Computed values

| Crystal | Space group | System | Theory | Result | measured |
|---|---|---|---|---|---|
| barium iridate | P63cm | - | r2SCAN meta-GGA | ρ_calc 8.42 g/cm^3; energy above the convex hull of competing phases -4 meV per atom; atomisation energy per atom 5.36 eV atom⁻¹; electronic DOS g(E_F) 0.44 per eV per atom | BaIrO3 (9R, C2/m): density = 8.84 g/cm³ (crystallographic density) |
| MgCoCrO4 | P4122 | - | r2SCAN meta-GGA | ρ_calc 4.79 g/cm^3; energy above the convex hull of competing phases 9 meV per atom; atomisation energy per atom 5.27 eV atom⁻¹ | - |
| magnesium bismuthate | P321 | - | r2SCAN meta-GGA | ρ_calc 8.07 g/cm^3; energy above the convex hull of competing phases 52 meV per atom; atomisation energy per atom 3.94 eV atom⁻¹ | - |
| CaMgSn2S4 | R-3m | - | r2SCAN+rVV10 | ρ_calc 3.97 g/cm^3; atomisation energy per atom 4.10 eV atom⁻¹ | - |
| KNa2In(PO4)2 | P-3 | - | r2SCAN+rVV10 | ρ_calc 3.62 g/cm^3; energy above the convex hull of competing phases 17 meV per atom; atomisation energy per atom 4.95 eV atom⁻¹ | - |
| MgAlSbTe | Pca21 | - | r2SCAN+rVV10 | ρ_calc 4.00 g/cm^3; energy above the convex hull of competing phases 50 meV per atom; atomisation energy per atom 3.30 eV atom⁻¹ | - |
| Sr2CaSbBO3 | P63/mmc | - | r2SCAN meta-GGA | ρ_calc 4.07 g/cm^3; energy above the convex hull of competing phases 21 meV per atom; atomisation energy per atom 5.44 eV atom⁻¹ | - |
| K3LaIr6O19 | R3 | - | r2SCAN meta-GGA | ρ_calc 6.93 g/cm^3; energy above the convex hull of competing phases 25 meV per atom; atomisation energy per atom 4.82 eV atom⁻¹; electronic DOS g(E_F) 0.27 per eV per atom | - |
| Ti2Al4C5 | R-3m | - | r2SCAN meta-GGA | ρ_calc 3.64 g/cm^3; energy above the convex hull of competing phases 74 meV per atom; atomisation energy per atom 6.04 eV atom⁻¹; electronic DOS g(E_F) 0.18 per eV per atom | - |
| TlRhO2(OH)2 | Pm | - | r2SCAN+rVV10 | ρ_calc 7.30 g/cm^3; energy above the convex hull of competing phases 57 meV per atom; atomisation energy per atom 3.98 eV atom⁻¹ | - |
| PmCd2F7 | P63/mmc | - | r2SCAN+rVV10 | ρ_calc 6.49 g/cm^3; energy above the convex hull of competing phases 40 meV per atom | - |
| CoCu4Ge | P21/m | no spin | r2SCAN meta-GGA | ρ_calc 9.20 g/cm^3; atomisation energy per atom 3.96 eV atom⁻¹; electronic DOS g(E_F) 0.483 per eV per atom | - |
| Sr3HfGe2O9 | P-3m1 | - | r2SCAN meta-GGA | ρ_calc 6.80 g/cm^3; energy above the convex hull of competing phases 36 meV per atom; atomisation energy per atom 5.87 eV atom⁻¹ | - |
| BaAl2Se4 | Cccm | - | r2SCAN+rVV10 | ρ_calc 4.21 g/cm^3; energy above the convex hull of competing phases -57 meV per atom; atomisation energy per atom 4.45 eV atom⁻¹ | BaAl2Se4 (P4/nnc): density = 4.18 g/cm³ (directly measured density) |
| TiTaSi4 | F222 | - | r2SCAN meta-GGA | ρ_calc 6.64 g/cm^3; energy above the convex hull of competing phases 14 meV per atom; electronic DOS g(E_F) 0.23 per eV per atom | - |
| Cs2GeSb2 | C2/c | - | r2SCAN+rVV10 | ρ_calc 4.65 g/cm^3; energy above the convex hull of competing phases 35 meV per atom; atomisation energy per atom 2.70 eV atom⁻¹ | - |